Task: estimate the BLYP result for Ti₅Pt₃ [P4̄m2] (remark: doubtful: it includes the strain energy of another functional's geometry).
Answer: ΔHf -0.81 eV/atom

Q: What does DFT-r2SCAN give for Ba₃MgO [Pm3̄m] (+2% (001) biaxial strain)?
A: The DOS within ~0.2 eV of EF is 0.884 states/eV per atom, the energy relative to the unstrained structure is 1.820 meV atom⁻¹ and the mean in-plane stress σ∥ (positive = tensile) is 0.461 GPa.